First-principles data

crystal & space group & system & theory & result \\
\hline
PtSSe & C2 & - & LDA & electronic density of states near the Fermi level (within about 0.4 eV) 0.205 states/eV per atom \\
MnFe2Pt4Ni5 & Pmm2 & +2% biaxial strain in the (100) plane & LDA & electronic density of states near the Fermi level (within about 0.4 eV) 1.011 states/eV per atom; spin polarization near E_F -23.18 %; maximum local spin moment 3.236 μ_B; strain energy 7.921 meV atom⁻¹; mean biaxial stress (tension positive) 5.028 GPa \\
Sn₂Si₄C₅Ge & P3m1 & +2% (0001) biaxial strain, out-of-plane dimension fixed & LDA & electronic density of states near the Fermi level (within about 0.4 eV) 0.174 states/eV per atom \\
W₆ZnSiSe₆ & P6̄ & +2.25% strain along the [0001] axis, no transverse cell relaxation & LAK & electronic density of states near the Fermi level (within about 0.4 eV) 0.284 states/eV per atom \\